Computed values

- Zn4SnSiO8 (space group F-43m): rigid-ion Morse (force field) speed of sound (longitudinal, polycrystalline) 6.061 km s⁻¹, transverse elastic wave velocity in the polycrystal 2.918 km s⁻¹, Debye temperature Θ<sub>D</sub> from the average sound velocity 446.4 K
- ordered Mg<sub>0.5</sub>Zn<sub>0.5</sub>Al<sub>2</sub>O<sub>4</sub> (space group F-43m): rigid-ion Morse (force field) speed of sound (longitudinal, polycrystalline) 8.946 km s⁻¹, transverse elastic wave velocity in the polycrystal 4.502 km s⁻¹, Debye temperature Θ<sub>D</sub> from the average sound velocity 713.2 K
- Cd<sub>2</sub>V<sub>2</sub>O<sub>7</sub> (cadmium pyrovanadate) (space group Fd-3m): PET-OMat-S+D3(BJ) (machine-learned potential) speed of sound (longitudinal, polycrystalline) 7.092 km s⁻¹, transverse elastic wave velocity in the polycrystal 3.916 km s⁻¹, Debye temperature Θ<sub>D</sub> from the average sound velocity 576.2 K
- ThPb<sub>3</sub> (space group Pm-3m): DFT (PBEsol) speed of sound (longitudinal, polycrystalline) 2.803 km s⁻¹, transverse elastic wave velocity in the polycrystal 1.364 km s⁻¹, Debye temperature Θ<sub>D</sub> from the average sound velocity 149.7 K